Relaxed structures from a DFT study of the etch step (*Si)2SiBr2 + HCl(g) → (*Si)SiBr2Cl + *SiH (HCl breaking the Si-Si back bond; once the site has reacted with 1 Br2) on Si(100)-(2×1), with one Br on each dimer atom

They can include metastable forms, forms that only their symmetry keeps from distorting, and reference structures, such as a clean host or a free molecule. Many lattices were held, and may come from another functional. Learned potentials proposed many of the starting structures, and made any amorphous part.

A slab (10 Br, 1 Cl, 17 H and 56 Si atoms), relaxed in r2SCAN+rVV10 with the first 32 atoms held:
84
Lattice="10.8715 0 0 0 10.8715 0 0 0 27.5" pbc="T T F"
H 0.806 0.806 6.004
H 6.24 0.804 6
H 1.912 1.912 6.004
H 7.349 1.914 6
H 3.524 3.524 6.004
H 8.958 3.522 6
H 4.63 4.63 6.004
H 10.067 4.632 6
H 0.804 6.24 6
H 6.242 6.242 6.004
H 1.914 7.349 6
H 7.348 7.348 6.004
H 3.522 8.958 6
H 8.959 8.959 6.004
H 4.632 10.067 6
H 10.066 10.066 6.004
Si 0 0 6.927
Si 5.436 0 6.927
Si 2.718 2.718 6.927
Si 8.154 2.718 6.927
Si 0 5.436 6.927
Si 5.436 5.436 6.927
Si 2.718 8.154 6.927
Si 8.154 8.154 6.927
Si 4.077 1.359 8.286
Si 9.513 1.359 8.286
Si 1.359 4.077 8.286
Si 6.795 4.077 8.286
Si 4.077 6.795 8.286
Si 9.513 6.795 8.286
Si 1.359 9.513 8.286
Si 6.795 9.513 8.286
Si 8.146 0.01 9.637
Si 5.465 2.701 9.643
Si 10.843 2.747 9.632
Si 2.688 5.463 9.628
Si 0.028 8.127 9.644
Si 5.429 8.158 9.632
Si 2.734 10.856 9.642
Si 8.147 5.427 9.666
Si 1.348 1.376 10.914
Si 4.076 4.1 10.9
Si 9.518 9.501 10.927
Si 6.767 6.806 10.988
Si 4.09 9.489 11.033
Si 6.821 1.359 11.058
Si 9.512 4.085 11.066
Si 1.353 6.773 11.079
Si 10.856 0.024 12.233
Si 2.72 2.754 12.207
Si 5.321 5.479 12.306
Si 8.191 8.141 12.288
Si 2.732 8.15 12.438
Si 5.49 10.813 12.4
Si 8.174 2.715 12.47
Si 0.002 5.402 12.487
Si 3.992 1.328 13.537
Si 1.3 9.564 13.642
Si 1.449 3.988 13.75
Si 6.722 4.191 13.652
Si 6.899 9.454 13.746
Si 9.587 1.29 13.771
Si 9.48 6.829 13.793
Si 4.042 6.78 13.868
Si 2.277 0.437 14.849
Si 5.285 2.762 14.802
Si 0.575 2.13 14.947
Si 7.613 5.934 14.948
Si 10.426 8.683 14.92
Si 5.96 7.692 14.971
Si 8.716 10.343 14.991
Si 2.518 5.501 15.265
Br 0.343 5.485 16.112
Br 6.488 1.698 16.287
Br 3.847 3.705 16.363
Br 3.114 10.829 16.85
Br 7.921 5.259 17.05
Br 0.273 8.605 17.019
Br 0.207 2.319 17.131
Br 5.953 8.42 17.069
Br 3.155 6.711 17.195
Br 8.602 10.621 17.216
H 2.484 5.153 18.969
Cl 2.351 4.153 19.778

A slab (10 Br, 1 Cl, 17 H and 56 Si atoms), relaxed in r2SCAN+rVV10 with the first 32 atoms held:
84
Lattice="10.8715 0 0 0 10.8715 0 0 0 27.5" pbc="T T F"
H 0.806 0.806 6.004
H 6.24 0.804 6
H 1.912 1.912 6.004
H 7.349 1.914 6
H 3.524 3.524 6.004
H 8.958 3.522 6
H 4.63 4.63 6.004
H 10.067 4.632 6
H 0.804 6.24 6
H 6.242 6.242 6.004
H 1.914 7.349 6
H 7.348 7.348 6.004
H 3.522 8.958 6
H 8.959 8.959 6.004
H 4.632 10.067 6
H 10.066 10.066 6.004
Si 0 0 6.927
Si 5.436 0 6.927
Si 2.718 2.718 6.927
Si 8.154 2.718 6.927
Si 0 5.436 6.927
Si 5.436 5.436 6.927
Si 2.718 8.154 6.927
Si 8.154 8.154 6.927
Si 4.077 1.359 8.286
Si 9.513 1.359 8.286
Si 1.359 4.077 8.286
Si 6.795 4.077 8.286
Si 4.077 6.795 8.286
Si 9.513 6.795 8.286
Si 1.359 9.513 8.286
Si 6.795 9.513 8.286
Si 8.129 0.027 9.632
Si 5.452 2.716 9.645
Si 10.864 2.733 9.603
Si 2.713 5.462 9.646
Si 0.035 8.13 9.634
Si 2.76 10.803 9.639
Si 8.117 5.441 9.656
Si 5.418 8.167 9.672
Si 1.342 1.301 10.849
Si 9.505 9.5 10.887
Si 4.08 4.09 10.954
Si 9.522 4.093 10.974
Si 6.722 6.779 11.036
Si 6.79 1.373 11.058
Si 1.395 6.814 11.072
Si 4.099 9.494 11.137
Si 2.667 2.676 12.132
Si 8.138 8.203 12.24
Si 0.001 10.848 12.199
Si 8.233 2.717 12.371
Si 10.828 5.47 12.355
Si 5.432 0.07 12.508
Si 5.354 5.397 12.452
Si 2.757 8.103 12.571
Si 1.312 3.96 13.513
Si 9.581 1.272 13.668
Si 3.982 1.568 13.708
Si 6.968 4.18 13.69
Si 9.534 6.968 13.666
Si 6.878 9.515 13.735
Si 1.368 9.652 13.685
H 2.518 4.711 13.99
Si 4.07 6.686 14.063
Si 2.23 0.594 14.938
Si 0.457 2.228 14.871
Si 7.797 6.059 14.923
Si 10.468 8.767 14.893
Si 5.476 2.964 14.966
Si 6.018 7.709 14.951
Si 8.712 10.364 14.964
Br 0.674 5.764 15.753
Si 2.907 5.586 16.064
Br 6.181 1.417 16.345
Br 5.467 4.707 16.544
Cl 2.723 3.534 16.568
Br 10.393 2.636 16.851
Br 2.827 0.151 17.035
Br 8.501 5.872 17.041
Br 5.712 8.409 17.035
Br 0.304 8.651 17.006
Br 8.521 10.51 17.193
Br 3.02 6.558 18.065

A slab (10 Br, 1 Cl, 17 H and 56 Si atoms), relaxed in r2SCAN+rVV10 with the first 32 atoms held:
84
Lattice="10.8715 0 0 0 10.8715 0 0 0 27.5" pbc="T T F"
H 0.806 0.806 6.004
H 6.24 0.804 6
H 1.912 1.912 6.004
H 7.349 1.914 6
H 3.524 3.524 6.004
H 8.958 3.522 6
H 4.63 4.63 6.004
H 10.067 4.632 6
H 0.804 6.24 6
H 6.242 6.242 6.004
H 1.914 7.349 6
H 7.348 7.348 6.004
H 3.522 8.958 6
H 8.959 8.959 6.004
H 4.632 10.067 6
H 10.066 10.066 6.004
Si 0 0 6.927
Si 5.436 0 6.927
Si 2.718 2.718 6.927
Si 8.154 2.718 6.927
Si 0 5.436 6.927
Si 5.436 5.436 6.927
Si 2.718 8.154 6.927
Si 8.154 8.154 6.927
Si 4.077 1.359 8.286
Si 9.513 1.359 8.286
Si 1.359 4.077 8.286
Si 6.795 4.077 8.286
Si 4.077 6.795 8.286
Si 9.513 6.795 8.286
Si 1.359 9.513 8.286
Si 6.795 9.513 8.286
Si 8.146 0.009 9.636
Si 5.465 2.701 9.643
Si 10.844 2.747 9.632
Si 2.688 5.463 9.628
Si 0.029 8.125 9.644
Si 5.431 8.158 9.632
Si 2.736 10.854 9.642
Si 8.148 5.425 9.665
Si 1.351 1.376 10.913
Si 4.077 4.101 10.902
Si 9.517 9.501 10.925
Si 6.767 6.802 10.988
Si 4.091 9.487 11.032
Si 6.821 1.357 11.058
Si 9.51 4.079 11.065
Si 1.353 6.771 11.079
Si 10.857 0.025 12.229
Si 2.725 2.754 12.208
Si 5.321 5.479 12.311
Si 8.193 8.136 12.285
Si 2.734 8.146 12.436
Si 5.492 10.809 12.399
Si 8.172 2.712 12.472
Si 0.003 5.396 12.487
Si 3.999 1.328 13.537
Si 1.303 9.566 13.633
Si 6.725 4.191 13.654
Si 6.902 9.448 13.745
Si 9.587 1.285 13.771
Si 1.453 3.987 13.753
Si 9.484 6.825 13.792
Si 4.039 6.779 13.873
Si 2.282 0.435 14.845
Si 5.297 2.758 14.805
Si 0.578 2.126 14.942
Si 7.616 5.934 14.95
Si 10.43 8.683 14.91
Si 5.959 7.689 14.974
Si 8.717 10.339 14.993
Si 2.517 5.5 15.276
Br 0.336 5.483 16.113
Br 6.502 1.694 16.288
Br 3.864 3.709 16.365
Br 3.125 10.824 16.842
Br 0.297 8.606 17.001
Br 0.206 2.307 17.125
Br 7.916 5.255 17.051
Br 5.945 8.416 17.071
Br 3.148 6.696 17.213
Br 8.603 10.601 17.22
H 2.348 5.182 18.964
Cl 2.139 4.203 19.783

A slab (10 Br, 1 Cl, 17 H and 56 Si atoms), relaxed in r2SCAN+rVV10 with the first 32 atoms held:
84
Lattice="10.8715 0 0 0 10.8715 0 0 0 27.5" pbc="T T F"
H 0.806 0.806 6.004
H 6.24 0.804 6
H 1.912 1.912 6.004
H 7.349 1.914 6
H 3.524 3.524 6.004
H 8.958 3.522 6
H 4.63 4.63 6.004
H 10.067 4.632 6
H 0.804 6.24 6
H 6.242 6.242 6.004
H 1.914 7.349 6
H 7.348 7.348 6.004
H 3.522 8.958 6
H 8.959 8.959 6.004
H 4.632 10.067 6
H 10.066 10.066 6.004
Si 0 0 6.927
Si 5.436 0 6.927
Si 2.718 2.718 6.927
Si 8.154 2.718 6.927
Si 0 5.436 6.927
Si 5.436 5.436 6.927
Si 2.718 8.154 6.927
Si 8.154 8.154 6.927
Si 4.077 1.359 8.286
Si 9.513 1.359 8.286
Si 1.359 4.077 8.286
Si 6.795 4.077 8.286
Si 4.077 6.795 8.286
Si 9.513 6.795 8.286
Si 1.359 9.513 8.286
Si 6.795 9.513 8.286
Si 8.146 0.009 9.636
Si 5.465 2.701 9.643
Si 10.845 2.747 9.631
Si 2.688 5.462 9.629
Si 0.028 8.126 9.645
Si 5.43 8.157 9.63
Si 2.734 10.857 9.642
Si 8.148 5.426 9.666
Si 1.35 1.378 10.916
Si 4.076 4.099 10.9
Si 9.516 9.499 10.928
Si 6.766 6.803 10.987
Si 4.09 9.488 11.029
Si 6.822 1.357 11.058
Si 9.515 4.082 11.065
Si 1.352 6.771 11.08
Si 10.856 0.023 12.232
Si 2.724 2.755 12.213
Si 5.319 5.478 12.307
Si 8.191 8.135 12.287
Si 2.735 8.149 12.434
Si 5.491 10.806 12.397
Si 8.176 2.714 12.469
Si 0.004 5.399 12.489
Si 3.999 1.325 13.535
Si 6.726 4.19 13.648
Si 1.302 9.561 13.636
Si 6.899 9.448 13.744
Si 9.584 1.285 13.774
Si 1.457 3.994 13.762
Si 9.479 6.824 13.796
Si 4.034 6.777 13.865
Si 2.282 0.432 14.843
Si 5.301 2.754 14.797
Si 0.582 2.125 14.937
Si 7.606 5.935 14.948
Si 10.429 8.679 14.914
Si 5.949 7.69 14.967
Si 8.715 10.333 14.992
Si 2.514 5.515 15.287
Br 0.294 5.484 16.079
Br 6.515 1.675 16.264
Br 3.903 3.716 16.357
Br 3.115 10.833 16.852
Br 0.296 8.603 17.006
Br 0.174 2.304 17.135
Br 7.889 5.259 17.054
Br 5.906 8.415 17.064
Br 3.109 6.646 17.218
Br 8.59 10.576 17.222
H 2.279 2.111 18.782
Cl 3.04 2.531 19.73

A slab (10 Br, 1 Cl, 17 H and 56 Si atoms), relaxed in r2SCAN+rVV10 with the first 32 atoms held:
84
Lattice="10.8715 0 0 0 10.8715 0 0 0 27.5" pbc="T T F"
H 0.806 0.806 6.004
H 6.24 0.804 6
H 1.912 1.912 6.004
H 7.349 1.914 6
H 3.524 3.524 6.004
H 8.958 3.522 6
H 4.63 4.63 6.004
H 10.067 4.632 6
H 0.804 6.24 6
H 6.242 6.242 6.004
H 1.914 7.349 6
H 7.348 7.348 6.004
H 3.522 8.958 6
H 8.959 8.959 6.004
H 4.632 10.067 6
H 10.066 10.066 6.004
Si 0 0 6.927
Si 5.436 0 6.927
Si 2.718 2.718 6.927
Si 8.154 2.718 6.927
Si 0 5.436 6.927
Si 5.436 5.436 6.927
Si 2.718 8.154 6.927
Si 8.154 8.154 6.927
Si 4.077 1.359 8.286
Si 9.513 1.359 8.286
Si 1.359 4.077 8.286
Si 6.795 4.077 8.286
Si 4.077 6.795 8.286
Si 9.513 6.795 8.286
Si 1.359 9.513 8.286
Si 6.795 9.513 8.286
Si 8.127 0.025 9.633
Si 0 2.727 9.625
Si 5.445 2.695 9.638
Si 8.155 5.427 9.625
Si 2.709 5.459 9.64
Si 0.026 8.129 9.631
Si 5.416 8.174 9.666
Si 2.739 10.849 9.665
Si 4.077 4.075 10.932
Si 9.511 9.511 10.892
Si 1.357 1.362 10.954
Si 9.513 4.077 10.989
Si 6.797 6.787 10.958
Si 6.77 1.348 11.061
Si 1.382 6.808 11.06
Si 4.077 9.512 11.12
Si 8.138 8.21 12.241
Si 0.016 10.812 12.236
Si 2.663 2.798 12.278
Si 5.493 5.348 12.281
Si 8.221 2.673 12.365
Si 10.804 5.485 12.368
Si 5.394 0.063 12.526
Si 2.758 8.092 12.525
Si 9.529 1.208 13.66
Si 1.206 4.041 13.676
Si 6.951 4.108 13.687
Si 9.496 6.946 13.673
Si 3.971 1.578 13.776
Si 4.182 6.574 13.769
Si 6.807 9.452 13.75
Si 1.346 9.577 13.753
Si 2.169 0.571 14.947
Si 0.359 2.189 14.889
Si 7.784 5.972 14.899
Si 5.976 7.591 14.941
Si 10.39 8.71 14.959
Si 8.628 10.329 14.958
Si 5.447 2.974 15.062
Si 2.715 5.165 15.053
Br 5.87 1.373 16.496
Br 2.239 6.795 16.453
Br 2.656 3.442 16.601
Br 5.465 4.733 16.573
Br 10.331 2.585 16.883
Br 8.657 5.616 16.914
Br 5.557 8.221 17.038
Br 2.558 10.823 17.051
Br 10.65 8.434 17.161
Br 8.364 10.614 17.154
H 0.837 5.581 18.345
Cl 0.417 5.287 19.524

A slab (10 Br, 1 Cl, 17 H and 56 Si atoms), relaxed in r2SCAN+rVV10 with the first 32 atoms held:
84
Lattice="10.8715 0 0 0 10.8715 0 0 0 27.5" pbc="T T F"
H 0.806 0.806 6.004
H 6.24 0.804 6
H 1.912 1.912 6.004
H 7.349 1.914 6
H 3.524 3.524 6.004
H 8.958 3.522 6
H 4.63 4.63 6.004
H 10.067 4.632 6
H 0.804 6.24 6
H 6.242 6.242 6.004
H 1.914 7.349 6
H 7.348 7.348 6.004
H 3.522 8.958 6
H 8.959 8.959 6.004
H 4.632 10.067 6
H 10.066 10.066 6.004
Si 0 0 6.927
Si 5.436 0 6.927
Si 2.718 2.718 6.927
Si 8.154 2.718 6.927
Si 0 5.436 6.927
Si 5.436 5.436 6.927
Si 2.718 8.154 6.927
Si 8.154 8.154 6.927
Si 4.077 1.359 8.286
Si 9.513 1.359 8.286
Si 1.359 4.077 8.286
Si 6.795 4.077 8.286
Si 4.077 6.795 8.286
Si 9.513 6.795 8.286
Si 1.359 9.513 8.286
Si 6.795 9.513 8.286
Si 2.73 0.009 9.642
Si 8.125 0.016 9.627
Si 5.442 2.701 9.64
Si 10.866 2.743 9.631
Si 2.691 5.455 9.641
Si 0.025 8.104 9.638
Si 5.429 8.171 9.646
Si 8.183 5.415 9.662
Si 4.081 4.097 10.928
Si 9.488 9.478 10.88
Si 1.349 1.388 10.952
Si 6.778 6.768 10.957
Si 4.078 9.54 11.033
Si 6.787 1.358 11.051
Si 9.584 4.086 11.079
Si 1.378 6.791 11.092
Si 10.831 10.835 12.18
Si 2.719 2.775 12.286
Si 5.343 5.484 12.3
Si 8.15 8.142 12.251
Si 8.203 2.695 12.386
Si 2.79 8.15 12.411
Si 5.438 10.866 12.462
Si 0.062 5.421 12.563
Si 6.837 4.17 13.582
Si 1.3 9.551 13.593
Si 9.469 1.16 13.662
Si 3.952 1.411 13.697
Si 9.473 6.861 13.745
Si 6.78 9.375 13.738
Si 3.859 6.581 13.778
Si 1.427 3.913 13.897
Si 5.428 2.842 14.842
Si 5.762 7.548 14.818
Si 2.177 0.41 14.896
Si 0.343 2.042 14.887
Si 7.625 5.977 14.877
Si 10.407 8.69 14.884
Si 8.589 10.24 14.942
Si 2.419 4.25 16.075
Br 4.715 4.677 16.211
Br 6.322 1.718 16.477
Br 3.071 10.317 16.686
Br 10.158 2.632 16.776
Br 8.137 5.52 17.009
Br 5.44 7.958 17.032
Br 1.593 5.974 17.081
Br 0.063 8.608 17.051
Br 8.228 10.311 17.157
Br 2.58 2.646 17.618
H 5.794 6.115 18.855
Cl 5.372 5.311 19.768

A slab (10 Br, 1 Cl, 17 H and 56 Si atoms), relaxed in r2SCAN+rVV10 with the first 32 atoms held:
84
Lattice="10.8715 0 0 0 10.8715 0 0 0 27.5" pbc="T T F"
H 0.806 0.806 6.004
H 6.24 0.804 6
H 1.912 1.912 6.004
H 7.349 1.914 6
H 3.524 3.524 6.004
H 8.958 3.522 6
H 4.63 4.63 6.004
H 10.067 4.632 6
H 0.804 6.24 6
H 6.242 6.242 6.004
H 1.914 7.349 6
H 7.348 7.348 6.004
H 3.522 8.958 6
H 8.959 8.959 6.004
H 4.632 10.067 6
H 10.066 10.066 6.004
Si 0 0 6.927
Si 5.436 0 6.927
Si 2.718 2.718 6.927
Si 8.154 2.718 6.927
Si 0 5.436 6.927
Si 5.436 5.436 6.927
Si 2.718 8.154 6.927
Si 8.154 8.154 6.927
Si 4.077 1.359 8.286
Si 9.513 1.359 8.286
Si 1.359 4.077 8.286
Si 6.795 4.077 8.286
Si 4.077 6.795 8.286
Si 9.513 6.795 8.286
Si 1.359 9.513 8.286
Si 6.795 9.513 8.286
Si 8.143 0.011 9.644
Si 5.438 2.697 9.638
Si 8.211 5.395 9.628
Si 2.672 5.46 9.647
Si 0.015 8.111 9.64
Si 5.421 8.179 9.617
Si 2.714 0.024 9.657
Si 0.006 2.733 9.655
Si 4.05 4.078 10.92
Si 6.862 6.824 10.851
Si 9.532 9.499 10.924
Si 1.375 1.417 11.026
Si 6.797 1.369 11.047
Si 4.058 9.518 11.011
Si 9.559 4.068 11.085
Si 1.298 6.75 11.103
Si 5.48 5.47 12.089
Si 8.188 8.127 12.255
Si 10.869 10.851 12.269
Si 8.191 2.702 12.433
Si 2.732 2.82 12.41
Si 2.676 8.172 12.37
Si 5.429 10.854 12.391
Si 10.835 5.397 12.614
Si 4.093 6.702 13.472
Si 6.782 4.222 13.56
Si 6.785 9.392 13.641
Si 9.457 1.164 13.735
Si 4.034 1.358 13.696
Si 1.304 9.531 13.728
Si 9.391 6.841 13.861
Si 1.299 3.925 14.009
H 3.279 5.564 13.98
Si 5.443 2.847 14.818
Si 5.737 7.659 14.809
Si 2.253 0.447 14.935
Si 0.382 1.955 14.964
Si 7.445 6.015 14.96
Si 10.372 8.676 14.976
Si 8.547 10.211 14.953
Cl 2.385 6.838 16.092
Br 6.948 2.03 16.207
Si 1.611 4.956 16.172
Br 4.347 4.125 16.265
Br 10.287 5.212 16.4
Br 5.091 8.343 16.813
Br 2.956 0.265 17.039
Br 10.581 1.842 17.092
Br 0.049 8.642 17.14
Br 7.997 10.109 17.124
Br 7.359 5.653 17.177
Br 1.972 4.306 18.298

A slab (10 Br, 1 Cl, 17 H and 56 Si atoms), relaxed in r2SCAN+rVV10 with the first 32 atoms held:
84
Lattice="10.8715 0 0 0 10.8715 0 0 0 27.5" pbc="T T F"
H 0.806 0.806 6.004
H 6.24 0.804 6
H 1.912 1.912 6.004
H 7.35 1.914 6
H 3.524 3.524 6.004
H 8.958 3.522 6
H 4.63 4.63 6.004
H 10.067 4.632 6
H 0.804 6.24 6
H 6.242 6.242 6.004
H 7.348 7.348 6.004
H 1.914 7.35 6
H 3.522 8.958 6
H 8.959 8.959 6.004
H 4.632 10.067 6
H 10.066 10.066 6.004
Si 0 0 6.927
Si 5.436 0 6.927
Si 2.718 2.718 6.927
Si 8.154 2.718 6.927
Si 0 5.436 6.927
Si 5.436 5.436 6.927
Si 2.718 8.154 6.927
Si 8.154 8.154 6.927
Si 4.077 1.359 8.286
Si 9.513 1.359 8.286
Si 1.359 4.077 8.286
Si 6.795 4.077 8.286
Si 4.077 6.795 8.286
Si 9.513 6.795 8.286
Si 1.359 9.513 8.286
Si 6.795 9.513 8.286
Si 8.142 0.011 9.644
Si 5.437 2.697 9.639
Si 8.208 5.397 9.632
Si 2.673 5.461 9.649
Si 0.015 8.11 9.64
Si 5.424 8.176 9.621
Si 2.712 0.028 9.654
Si 0.006 2.735 9.651
Si 4.048 4.077 10.924
Si 6.853 6.815 10.868
Si 9.529 9.494 10.924
Si 1.369 1.417 11.023
Si 6.798 1.37 11.048
Si 4.064 9.529 11.005
Si 9.567 4.073 11.081
Si 1.302 6.755 11.104
Si 5.474 5.455 12.117
Si 8.184 8.126 12.261
Si 10.865 10.848 12.266
Si 8.203 2.702 12.422
Si 2.72 2.819 12.405
Si 2.683 8.188 12.359
Si 5.43 10.859 12.398
Si 10.839 5.401 12.615
Si 4.084 6.717 13.475
Si 6.803 4.202 13.571
Si 6.783 9.391 13.649
Si 9.454 1.161 13.729
Si 4.02 1.365 13.694
Si 1.306 9.535 13.724
Si 9.393 6.841 13.865
Si 1.298 3.928 14.012
H 3.208 5.626 13.974
Si 5.44 2.838 14.818
Si 5.737 7.654 14.816
Si 2.245 0.451 14.937
Si 0.372 1.956 14.96
Si 7.452 6.008 14.969
Si 10.378 8.677 14.973
Si 8.548 10.209 14.956
Br 4.418 4.287 16.149
Si 1.625 4.913 16.187
Cl 2.401 6.796 16.194
Br 6.815 1.933 16.272
Br 10.315 5.215 16.452
Br 5.094 8.345 16.82
Br 2.941 0.268 17.042
Br 10.518 1.816 17.068
Br 0.078 8.663 17.128
Br 8.015 10.073 17.132
Br 7.392 5.662 17.189
Br 2.031 4.087 18.233
